First-principles data

With rev-vdW-DF2, we obtain for neutral V_Se in 2H-tungsten(IV) selenide (supercell of 24 atoms, under tungsten-rich conditions) a formation energy of 2.27 eV.

Calculations on In substituting for Cd in MgCdZn2O4 (Pmm2) (under -3% of biaxial strain in the (100) plane ({100} on the underlying tetragonal axes), 1 in 4) with r²SCAN+rVV10 (remark: doubtful: it includes the strain energy of another functional's geometry) yield a substitution energy of -0.48 eV.

Calculations on the (112̄0) surface plane of MgIn₂N₂ (#166) (8.3 Å slab) with DFT-PBE yield an electron affinity of 4.15 eV.

Calculations on the (110) surface plane of β-brass (CuZn) (#221) (6.2 Å slab) with DFT-PBEsol yield a work function of 4.75 eV.

Calculations on V2W2S7Se (Pm) with optB88-vdW yield a volume of 18.3 Å³ per atom.

Calculations on the (100) surface of ZrBrCl (P4/nmm) (11.6 Å film) with DFT-PBE yield a work function of 3.81 eV.

Calculations on the (11-20) surface of MgZnO2 (P3m1) (6.6 Å film) with DFT-PBE yield an ionization energy of 5.80 eV.

With vdW-DF-cx, we obtain for the (010) surface plane of PtPdGeSi (#26) (12.3 Å slab) a density of states within about 0.2 eV of the Fermi level of 0.451 states/eV per atom.

Calculations on I_S in MoVS₂Se₂ (#187) (1 out of 8) with PBE+D3(BJ) yield a substitution energy of 0.34 eV.

With MACE-MPA-0+D3(BJ) (machine-learned potential), we obtain for HfTiSi₂C₄ (#156) a lowest optical phonon at the zone centre (negative if imaginary) of 26.37 cm⁻¹.

With DFT-PBEsol, we obtain for C_N (next to 1 Mo and 3 W) in WMoN₂ (#156) (1 out of 18) a lattice constant a of 2.922 Å, a lattice constant c of 6.266 Å, a mean distance from the doped site to its 4 nearest neighbours of 2.037 Å and a change in volume per atom of 0.471 %.

With MACE-MPA-0 (machine-learned potential), we obtain for Se_Cl in LiCl (lithium chloride) (#156) (1 out of 18) a substitution energy of 3.25 eV.

Calculations on Br_Se in trigonal elemental selenium (1 out of 27) with DFT-PBEsol yield a lattice constant a of 4.100 Å, a lattice constant c of 5.099 Å, a mean distance from the doped site to its 2 nearest neighbours of 2.831 Å and a change in volume per atom of 1.977 %.

With DFT-PBE, we obtain for a neutral S vacancy in a sheet of GaS (36-atom cell) an electron affinity of 4.77 eV.

With MACE-MPA-0 (machine-learned potential), we obtain for O_N in ScAlN₂ (#166) (1 out of 14) a substitution energy of -2.85 eV.

With DFT-PBEsol, we obtain for the (100) surface plane of Bi₂OSe₂ (#129) (4.0 Å slab) an ionization energy of 5.50 eV.

With PBE+D3(BJ), we obtain for neutral V_Sn (site 1 of 3) in Sn₃Ge₂SiN₈ (#6) (relative to the pure elements, supercell of 28 atoms) (remark: doubtful: it includes the strain energy of another functional's geometry) a formation energy of 7.89 eV.

Calculations on neutral V_Cu in CaCuF₄ (#140) (relative to the pure elements, supercell of 24 atoms) with DFT-PBE (remark: doubtful) yield a formation energy of 4.93 eV.

With RPBE, we obtain for neutral V_H in HCdOCl (#186) (relative to the pure elements, supercell of 32 atoms) (remark: doubtful: it includes the strain energy of another functional's geometry) a formation energy of 2.79 eV.

Calculations on a (101) thin film of CoSn₂ (cobalt distannide) (about 8 Å thick, with scandium in place of the outermost tin) with DFT-r2SCAN yield a work function of 3.86 eV.

With DFT (LDA), we obtain for the (001) surface plane of MnP-type palladium monosilicide (12.1 Å slab) a mean distance to the nearest neighbour of 2.402 Å, a distance between the film's outermost nuclei of 10.86 Å and a shortest distance between two atoms of 2.390 Å.

With DFT-PBEsol, we obtain for the (110) surface plane of zinc-blende indium(III) phosphide (12.5 Å slab) a mean distance to the nearest neighbour of 2.526 Å, a distance between the film's outermost nuclei of 10.87 Å and a shortest distance between two atoms of 2.511 Å.

Calculations on neutral V_O (site 2 of 2) in Na₂CdSiO₄ (#20) (32-atom host supercell) with LAK yield a calculated widest gap near the Fermi level of 2.665 eV and a calculated gap between filled and empty levels of 2.665 eV.

Calculations on Pb_In in InGa₃Al₂N₆ (#115) (1 out of 4) with DFT-PBEsol (remark: doubtful) yield a net spin moment of the cell of 0.111 μB and a largest spin moment on one atom of 0.013 μB.

Calculations on the (101) surface plane of CdIn₂Se₄ (cadmium indium selenide) (#121) (5.3 Å slab) with PET-MAD-S 1.6 (machine-learned potential) yield a surface energy of 0.47 J/m².

Calculations on chalcopyrite zinc tin diphosphide with DFT-PBEsol yield a lattice constant a of 5.620 Å, a lattice constant c of 11.28 Å, a density of 4.588 g/cm³, a mean distance to the nearest neighbour of 2.399 Å and a shortest distance between two atoms of 2.360 Å. As measured, it has a = 5.65, c = 11.3 Å (chalcopyrite, 298 K) and a density of 4.52 g/cm³ (chalcopyrite, 298 K, X-ray).

Calculations on the (010) surface plane of WMo (#65) (8.9 Å slab) with DFT-PBEsol yield a mean distance to the nearest neighbour of 2.662 Å, a distance between the film's outermost nuclei of 6.535 Å and a shortest distance between two atoms of 2.656 Å.

Calculations on the (112̄0) surface plane of hexagonal molybdenum monophosphide (9.7 Å slab) with DFT (LDA) yield a work function of 4.98 eV.

Calculations on the (0001) surface plane of GaAlO₃ (#148) (8.9 Å slab) with WC yield an ionization energy of 6.58 eV.

With DFT-PBE, we obtain for Al_Si (site 4 of 5) in Ge₃Si₅ (#160) (1 out of 20) a calculated widest gap near the Fermi level of 0.479 eV and a calculated gap between filled and empty levels of 0.000 eV.

Calculations on the (112̄0) surface plane of wurtzite indium(III) nitride (#186) (7.0 Å slab) with DFT-PBE yield an electron affinity of 4.72 eV. In experiments on InN (P63mc), the electron affinity is 5.8 eV (approximate value).

Calculations on neutral Sb_Te (site 5 of 7) in GeBi₂Sb₂Te₇ (#156) (36-atom host supercell) with rVV10 yield a mean outward shift of the defect site's first shell of neighbours of -0.084 Å and a largest shift of a host atom of 0.126 Å.